Calculated properties

Within MACE-MPA-0 (machine-learned potential), SrMnPtAs2 (F222) is found to have a Hill shear modulus of 21.62 GPa, a Young's modulus (Voigt–Reuss–Hill average) of 57.45 GPa, a highest Γ-point phonon frequency of the simulation cell of 177.7 cm⁻¹, a VRH Poisson's ratio of 0.329, an aggregate compressional wave velocity VP of 3.312 km s⁻¹ and a vt (polycrystal) of 1.673 km s⁻¹.
TaIr2 (Cmmm, no. 65) was studied in PET-OMat-S (machine-learned potential), where its Hill shear modulus equals 136.9 GPa, its Young's modulus (Voigt–Reuss–Hill average) equals 355.0 GPa, its VRH Poisson's ratio equals 0.296, its aggregate compressional wave velocity VP equals 4.842 km s⁻¹, its vt (polycrystal) equals 2.606 km s⁻¹ and its elastic Debye temperature θD equals 347.3 K.
Within DFT (PBEsol), ZnAl2GeN4 (I-42m, no. 121) is found to have a Hill shear modulus of 108.4 GPa, a Young's modulus (Voigt–Reuss–Hill average) of 273.9 GPa, an elastic constant C11 of 278.1 GPa, an elastic constant C12 of 149.0 GPa and an elastic constant C13 of 153.2 GPa.
NaCaYF6 (P3, no. 143) was studied in PET-MAD-S 1.6 (machine-learned potential), where its Hill shear modulus equals 48.95 GPa, its Young's modulus (Voigt–Reuss–Hill average) equals 123.9 GPa, its elastic constant C11 equals 145.6 GPa, its elastic constant C12 equals 52.80 GPa, its elastic constant C13 equals 59.55 GPa and its elastic constant C33 equals 158.8 GPa.
TiV2Ge2 (P4/mbm, no. 127) was studied in PET-MAD-S 1.6 (machine-learned potential), where its Hill shear modulus equals 83.78 GPa, its Young's modulus (Voigt–Reuss–Hill average) equals 210.4 GPa, its elastic constant C11 equals 251.5 GPa, its elastic constant C12 equals 111.2 GPa, its elastic constant C13 equals 84.39 GPa and its elastic constant C33 equals 231.8 GPa.
Mg4Sb2N (I4/mmm, no. 139) (cell parameters taken from Mg4Bi2N) was studied in PET-OMat-S (machine-learned potential), where its Hill shear modulus equals 24.39 GPa, its Young's modulus (Voigt–Reuss–Hill average) equals 62.76 GPa, its elastic constant C11 equals 68.55 GPa, its elastic constant C12 equals 41.23 GPa, its elastic constant C13 equals 36.35 GPa and its elastic constant C33 equals 76.20 GPa.
Within HSE06 hybrid DFT, Li2SrCrO4 (I-42m, no. 121) is found to have a Hill shear modulus of 42.90 GPa, a Young's modulus (Voigt–Reuss–Hill average) of 110.7 GPa, an elastic constant C11 of 180.8 GPa, an elastic constant C12 of 59.46 GPa, an elastic constant C13 of 56.40 GPa and an elastic constant C33 of 109.5 GPa.
CaTa7O9 (P4/mmm, no. 123) (cell parameters taken from BaTa7O9) was studied in MACE-MPA-0 (machine-learned potential), where its Hill shear modulus equals 69.88 GPa, its Young's modulus (Voigt–Reuss–Hill average) equals 185.9 GPa, its elastic constant C11 equals 335.0 GPa, its elastic constant C12 equals 132.3 GPa, its elastic constant C13 equals 129.7 GPa and its elastic constant C33 equals 222.4 GPa.